Formula	Symmetry	System	Method	Remark	EFS(H2 dissociation, adjacent fragments, r²SCAN) [eV]
Ba3VO5	P4/ncc	(101) surface	r²SCAN	on (101), next to Ba and O	-0.99
Ta6Nb3Hg3N4 (0001)	P-31m, no. 162	-	r²SCAN	on (0001), next to Nb	-0.33
Ba20OTe19	P-1	(001) surface	r²SCAN	on (001), next to Ba and O	-0.72
BiIrSe (100)	P213, no. 198	-	r²SCAN	on (100), next to Ir	-0.81